DFT results

With PBEsol ΔSCF on r2SCAN+rVV10 geometries, we obtain for a surface Hf atom (bonded to 3 O, 4 F and H; 2.2 Å below the adsorbate-free surface's top heavy atom) beside intact adsorbed Si2H6 on fluorinated monoclinic HfO2(-111) with a surface F density of 18.3 × 10¹⁴ cm⁻² (coverage 0.76 per nm²) (remark: its lab check passed, but had no case like this; the surface is metastable, as it has a lower form; its calibration, in a metal, may not carry over; less sure, as electrons probably drifted into a level that the hole pulls down; less sure for a transition metal in a compound) a Hf 4f7/2 binding energy (referenced to the vacuum level of the adsorbate-free surface, calibrated to one measured line) of 24.18 eV.

Calculations on the band of the antisymmetric C-H stretch of CH3 bonded to N (the lower in wavenumber of 2 such; 2 modes per cell) at the reacting site after the step SiMe3(NMe2) → SiMe3* + NMe2* on clean α-quartz SiO2(0001), its surface capped by siloxane (Si-O-Si) bridges (1.4 nm² cell) with r2SCAN+rVV10 (remark: the product may have lower forms) yield an average length of the bonds undergoing the stretching vibration of 1.097 Å and a Cartesian interatomic force constant along the bond of 28.5 eV/Å².